DFT results

* Sn2SiGe3 in P3m1, (11-20) surface, 4.2 Å film, hydrogen-capped: PBEsol nucleus-to-nucleus film thickness excluding hydrogen atoms 2.194 Å, closest contact distance among atoms other than hydrogen 2.392 Å
* GeSi5 in P3m1, (11-20) surface, 7.8 Å film, hydrogen-capped: PBE nucleus-to-nucleus film thickness excluding hydrogen atoms 5.908 Å, closest contact distance among atoms other than hydrogen 2.354 Å